Calculated properties

Q: What does r2SCAN+rVV10 give for Bi2 Cl9 Cs3 in No. 164?
A: The powder SHG coefficient is 0.00 pm/V and the maximum SHG coefficient d for parallel pump and harmonic polarizations is 0.00 pm/V.

Q: What does r2SCAN meta-GGA give for Li2SeO4·H2O in No. 4?
A: The powder SHG coefficient is 0.33 pm/V, the maximum SHG coefficient d for parallel pump and harmonic polarizations is 0.52 pm/V and the Miller's delta is 0.136 pm/V.

Task: estimate the r2SCAN meta-GGA result for ZnGaAlTe4 in I-4.
Answer: powder SHG coefficient 60.8 pm/V, maximum SHG coefficient d for parallel pump and harmonic polarizations 83.1 pm/V and Miller's delta 0.158 pm/V

Task: estimate the r2SCAN meta-GGA result for MoTeSe in R3m.
Answer: powder SHG coefficient 15.4 pm/V, maximum SHG coefficient d for parallel pump and harmonic polarizations 31.2 pm/V and Miller's delta 0.006 pm/V

Task: estimate the r2SCAN meta-GGA result for Y4Al4O11 in P1.
Answer: powder SHG coefficient 4.64 pm/V, maximum SHG coefficient d for parallel pump and harmonic polarizations 8.22 pm/V and Miller's delta 0.096 pm/V

Task: estimate the r2SCAN meta-GGA result for YTa(PO4)2(SO4) in Cc.
Answer: powder SHG coefficient 1.32 pm/V, maximum SHG coefficient d for parallel pump and harmonic polarizations 1.95 pm/V and Miller's delta 0.242 pm/V

Task: estimate the r2SCAN meta-GGA result for Mg4 Na1 O12 V3 in No. 122.
Answer: powder SHG coefficient 0.91 pm/V, maximum SHG coefficient d for parallel pump and harmonic polarizations 1.25 pm/V and Miller's delta 0.062 pm/V

Task: estimate the r2SCAN meta-GGA result for Mo1 S6 W2 in No. 187.
Answer: powder SHG coefficient 8.82 pm/V, maximum SHG coefficient d for parallel pump and harmonic polarizations 12.8 pm/V and Miller's delta 0.010 pm/V

Task: estimate the r2SCAN meta-GGA result for Ge1 Na2 O3 in No. 36.
Answer: powder SHG coefficient 0.17 pm/V, maximum SHG coefficient d for parallel pump and harmonic polarizations 0.29 pm/V and Miller's delta 0.044 pm/V

Q: What does r2SCAN meta-GGA give for In2Se2S in I41md?
A: The powder SHG coefficient is 5.37 pm/V, the maximum SHG coefficient d for parallel pump and harmonic polarizations is 10.6 pm/V and the Miller's delta is 0.089 pm/V.

Task: estimate the r2SCAN meta-GGA result for Al1 Cu4 Ga3 Se8 in No. 1.
Answer: powder SHG coefficient 39.3 pm/V, maximum SHG coefficient d for parallel pump and harmonic polarizations 54.8 pm/V and Miller's delta 0.084 pm/V

Task: estimate the r2SCAN meta-GGA result for Ca5 F22 Zr3 in No. 18.
Answer: powder SHG coefficient 0.01 pm/V, maximum SHG coefficient d for parallel pump and harmonic polarizations 0.01 pm/V and Miller's delta 0.002 pm/V

Q: What does r2SCAN meta-GGA give for Mg2 P2 Zn1 in No. 156?
A: The powder SHG coefficient is 12.8 pm/V, the maximum SHG coefficient d for parallel pump and harmonic polarizations is 24.5 pm/V and the Miller's delta is 0.022 pm/V.

Task: estimate the r2SCAN meta-GGA result for Cs4Sb2O5 in Cm.
Answer: powder SHG coefficient 1.05 pm/V, maximum SHG coefficient d for parallel pump and harmonic polarizations 1.69 pm/V and Miller's delta 0.096 pm/V

Q: What does r2SCAN meta-GGA give for Cd1 Cu2 S2 Se2 Si1 in No. 42?
A: The powder SHG coefficient is 21.7 pm/V, the maximum SHG coefficient d for parallel pump and harmonic polarizations is 37.4 pm/V and the Miller's delta is 0.078 pm/V.

Task: estimate the r2SCAN meta-GGA result for Ba2 S3 in No. 109.
Answer: powder SHG coefficient 10.4 pm/V, maximum SHG coefficient d for parallel pump and harmonic polarizations 22.4 pm/V and Miller's delta 0.176 pm/V